{"formula": "ordered In0.25Ga0.5Al0.25P", "sg": "Pm", "xc": "DFT-PBEsol", "avg. distance from P to its 4 NNs [angstrom]": 2.408}